DFT results

With HSE06+D3, we obtain for Bi4GeTe6S (P-3m1, #164) a formation energy of -0.25 eV/atom.